Computed values

1. amorphous indium-zinc oxide (1:5 In:Zn), O atom (of a hydroxyl; neighbours Zn at 1.96 Å (which has 4 O), Zn at 1.97 Å (4 O); H at 0.967 Å; 0.97 Å from the defect) at interstitial H (charge -1; as a hydroxyl; nearest metals Zn at 2.4 Å, Zn at 2.4 Å, Zn at 2.6 Å, Zn at 2.8 Å and Zn at 2.9 Å): HSE06 ΔSCF on r2SCAN geometries (remark: a learned potential made the glass; it may ionize in a larger cell; metals trap two of the electrons, and in HSE06 such forms are almost never as stable as charge +1; includes a lasting rearrangement of the glass; without the cell's charged background, about 0.2 eV higher per unit of positive charge) O 1s chemical shift in binding energy, referenced to the average of all O sites in the defect-free film 1.34 eV
2. otherwise H-covered GaN(0001), with one Sc atom in the nearest like top site that isn't bonded to the site, reaction NH3(g) + CH3* → NH2* + CH4(g) (exchange with a surface group; the molecule's H atom bonds to the surface group's C atom, and the rest of the molecule stays on the surface) at a surface Ga atom, H on three top atoms in four, a neighbouring Ga bears H, 1.05 nm² cell: r2SCAN+rVV10 (remark: the surface rearranged as it relaxed) d(H–C) at the TS (bond formed) 1.27 Å, TS bond length of the N–H bond that is cleaved 1.55 Å, TS bond length of the Ga–C bond that is cleaved 2.21 Å, lower bound on ν$_{imag}$ at the transition state 844 cm-1
3. methylated amorphous SiO2 (a model of SiOCH), with 2.8 Si-CH3 and 1.4 OH per nm², reaction O-H* + Si(OH)(OtBu)3 → O-Si(OtBu)3* + H2O (Si(OH)(OtBu)3 = tris(tert-butoxy)(hydroxy)silane), 1.45 nm² cell, gas at 10 Pa: transition-state theory on HSE06-D3(BJ)//r2SCAN+rVV10 (remark: r2SCAN+rVV10 missed its lab check on sticking probabilities; one patch of a glass that a learned potential made; the slab may have a lower form; with estimated vibrations) log10(net TOF / s⁻¹) at 150 °C, without competing reactions -11.1, log10(net TOF / s⁻¹) at 250 °C, without competing reactions -9.8, log10(net TOF / s⁻¹) at 350 °C, without competing reactions -8.9, log10(net TOF / s⁻¹) at 450 °C, without competing reactions -8.2
4. 3R-stacked bilayer WS$_2$ (AbA BcB), sites lettered from the bottom, anions in capitals, in an applied vertical field D/ε0, positive upward, atoms held fixed, steps are vacuum above minus below, without the applied field's own drop: rev-vdW-DF2 (remark: not checked against measurements) potential step at an applied field of 2 V/nm 2015.0 mV
5. gas-phase reaction Ir(MeCp)(C4H6) → Ir(MeCp) + butadiene, C4H6: butadiene: a collision-limit estimate on ωB97M(2)//PBE0-D3(BJ) (remark: not checked against measurements) upper limit of log10 k∞ (k∞ in s⁻¹) at 200 °C -33.2, upper limit of log10 k∞ (k∞ in s⁻¹) at 300 °C -23.7, upper limit of log10 k∞ (k∞ in s⁻¹) at 400 °C -17.0
6. bulk MgCl2 (R-3m), etch reaction MgCl2(s) + H2O(g) → MgCl(OH)(g) + HCl(g): RPBE//r2SCAN+rVV10 (remark: only r2SCAN+rVV10 has a lab check's verdict) ΔE$_{overall}$ per atom removed 2.38 eV
7. 4H-carborundum (P6$_3$mc, no. 186), magnesium-on-carbon substitution (Mg$_\text{C}$), on the 2a site with 4 Si neighbours at a mean 1.89 Å: DD-RSH-CAM closest magnesium–carbon distance, charge state 0 2.09 Å, distance of the Mg atom from the lattice site, charge 0 1.36 Å
8. In$_4$Rh$_2$Zr$_5$ (Pbam, no. 55), r2SCAN structure, axes c < a < b: HSE06 + Boltzmann transport with a constant mean free path (remark: the same calculation in r2SCAN missed its lab check; so anisotropic that a polycrystal's value can lie far from the mean) apparent carrier conc. n$_{Hall}$ at 295 K (from magnitude of avg. R$_H$) 0.201 ×10²² cm⁻³
9. organosilicate glass (SiCOH) with two methyl groups to three Si (modelled as Si27C18O45H54), one triplet O2 molecule, at one cell's bottleneck, centred 1.81 Å from the nearest atom of the undisturbed glass, closest contact O to H 2.43 Å: r2SCAN+rVV10 (remark: not checked against measurements; the glass is a bond-switching model; the search can miss sites where the gas takes an electron or reacts; what the saddle joins is unconfirmed; the top is approximate, as no saddle converged) overall permeation barrier along the optimal minimum-energy path (MEP) through the glass, referenced to the isolated gas species 0.11 eV, diffusion barrier (highest point on the lowest-barrier path through the glass, relative to the lowest-energy site) 0.40 eV, ZPE correction to the activation energy of permeation 0.03 eV
10. subsurface N_i in WSi$_2$(112) (tetragonal, Si termination), 1.2 N atoms/nm², most stable site 2.15 to 4.3 Å deep: r2SCAN+rVV10 on rescaled rev-vdW-DF2 geometries (remark: the same calculation in rev-vdW-DF2 missed its lab check on pure metals) E$_{abs}$(N) vs. NH$_3$(g) − 3/2 H$_2$(g) (exothermic if < 0) 3.03 eV, energy relative to the adsorbed state N* 3.10 eV
11. amorphous In-Ga-Zn-O (In:Ga:Zn = 4:1:1), In atom (bonded to 5 O; 3.29 Å from the defect) at an O vacancy holding one H (charge +1; as H on metal; the missing O was bonded to 2 In and 1 Ga; nearest metals In at 2.0 Å, In at 2.2 Å, Ga at 2.9 Å, In at 3.3 Å and In at 3.9 Å): HSE06 on r2SCAN geometries (remark: such values missed their lab check, which had only other elements; a learned potential made the glass; includes a lasting rearrangement of the glass) nuclear quadrupole interaction constant C_Q(¹¹⁵In) 125 MHz
12. Cl/Si(100), coverage 3.4 Cl nm⁻², adsorbed on the clean p(2×2) buckled-dimer reconstruction, reaction HCl(g) → Cl(surface) + 1/2 H2(g), 1.18 nm² cell: r2SCAN+rVV10 (remark: this method missed its lab check on metals) average reaction energy from zero to this coverage -1.87 eV
13. Si$_3$N$_4$(0001) (β phase, NH$_2$: 6.0 nm⁻², NH: 6.0 nm⁻²), surface N atom (bonded to 2 H and Si, and to Ti of the adsorbate; level with the adsorbate-free surface's top heavy atom) beside intact adsorbed TiF4, coverage 0.67 per nm²: r2SCAN on r2SCAN+rVV10 geometries ground-state QTAIM charge of N -1.57 e, Bader charge on core-ionised N, counting the hole's positive charge -1.45 e
14. amorphous In-Ga-Zn-O (In:Ga:Zn = 2:2:1), O atom (bonded to 1 In, 2 Ga and 1 Zn at 1.86 to 2.18 Å), defect-free, quenched sample 1: LAK on r2SCAN geometries (remark: such values missed their lab check; a learned potential made the glass) C_Q(¹⁷O) -3.23 MHz
15. the aqueous oxidation of the Ge-Si bond of Ge(OSiH3)3-SiH3 (a cluster model of SiGe under its native oxide) by HO2⁻, 3 further explicit waters, etchant at 1 mol/L, multistep oxidation: ωB97M-V/C-PCM//B3LYP-D4 (remark: this method missed its lab check; the change with temperature is unreliable; another path, with a much lower barrier, may be taken instead; ωB97M-V's barriers for Ge and SiGe are far above those from measured etch rates) log10 of the per-bond transition state theory rate in s⁻¹ at 80 °C in 1 M etchant 4.9
16. amorphous In-Ga-Zn-O (In:Ga:Zn = 5:1:6), In atom (bonded to 6 O; to 5 O without the defect; 3.33 Å from the defect) at interstitial H (charge -1; as H on metal; nearest metals Zn at 1.7 Å, Zn at 1.7 Å, Zn at 1.8 Å, In at 2.9 Å and Zn at 3.3 Å): HSE06 on r2SCAN geometries (remark: such values missed their lab check, which had only other elements; a learned potential made the glass; usually not the lowest form at this charge; includes a lasting rearrangement of the glass) nuclear quadrupole interaction constant C_Q(¹¹⁵In) -373 MHz
17. a free-standing (100) film of 6 cation layers cut from polar orthorhombic (Pca21) Hf0.5Zr0.5O2, polar axis c, Hf and Zr in alternate planes, with 2 H2O taken up on each face per 26 Å² cell: r2SCAN+rVV10 (remark: not checked against measurements) vertical distance from cation layer 1 to cation layer 2, counted from the surface with positive bound charge 2.647 Å, vertical distance from cation layer 2 to cation layer 3, counted from the surface with positive bound charge 2.628 Å, vertical distance from cation layer 3 to cation layer 4, counted from the surface with positive bound charge 2.626 Å, vertical distance from cation layer 4 to cation layer 5, counted from the surface with positive bound charge 2.624 Å, vertical distance from cation layer 5 to cation layer 6, counted from the surface with positive bound charge 2.632 Å
18. clean (001)-oriented C54 TiSi$_2$ surface, Cl atom (in AlCl3; bonded to Al, and to Ti of the surface; one of 3 alike) of reacted AlCl3 (inserted into a surface bond), coverage 0.64 per nm²: r2SCAN+rVV10 (remark: the thin slab distorts; the surface is metastable, as it has a lower form; other products may be lower) r(Cl-Al) 2.32 Å, adsorbate–surface Cl–Ti bond length 2.51 Å, vertical distance above the highest heavy atom of the adsorbate-free surface 2.3 Å
19. amorphous In-Ga-Zn-O (In:Ga:Zn = 1:1:4), Zn atom (bonded to 4 O; 3.64 Å from the defect) at interstitial H (charge +1; as a hydroxyl; nearest metals Ga at 2.5 Å, Zn at 2.5 Å, Zn at 2.5 Å, Zn at 2.6 Å and Zn at 2.9 Å): LAK on r2SCAN geometries (remark: such values missed their lab check; a learned potential made the glass) ⁶⁷Zn quadrupole coupling C_Q (eQV_zz/h) 12.7 MHz
20. gaseous Zr(NEtMe), name: (ethylmethylamido)zirconium: r2SCAN-D4//ωB97X-D3(BJ) (remark: not checked against measurements) vertical detachment energy of the anion 0.66 eV
21. AlH$_2$Cl* → AlHCl* + H* on Ir(111): r2SCAN+rVV10//rev-vdW-DF2 (remark: the same calculation in rev-vdW-DF2 missed its lab check; a bond is so stretched that an adsorbate may be little more than its pieces) activation energy from the adsorbed reactant 0.18 eV
22. substitutional Mo impurity at a lattice site 4.1 Å beneath the (111) surface of Cu: rev-vdW-DF2 (remark: this method missed its lab check on pure metals) substitution energy E$_{sub}$ (Mo on the Cu site, elemental solid reference states) 1.85 eV
23. amorphous In-Ga-Zn-O (In:Ga:Zn = 2:3:1), O atom (bonded to 1 In and 2 Ga; 2.86 Å from the defect) at interstitial H (charge -1; as a hydroxyl; nearest metals Ga at 2.5 Å, Ga at 2.6 Å, Ga at 2.6 Å, In at 2.9 Å and In at 2.9 Å): r²SCAN (remark: such values missed their lab check; a learned potential made the glass; it may ionize in a larger cell; metals trap two of the electrons, and in HSE06 such forms are almost never as stable as charge +1) C_Q(¹⁷O) 4.70 MHz, quadrupole asymmetry parameter η 0.42
24. O vacancy near the amorphous HfO$_2$/amorphous InGa$_3$Zn$_2$O$_8$ interface, 1.0 Å into the amorphous HfO2 from interface 1, at a site bonded to 3 Hf: TASK (remark: one site in one model; includes a wider rearrangement of the stack; a lower structure may be missing; the same calculation in HSE06 missed its lab check) effective U for charge state +1 -0.38 eV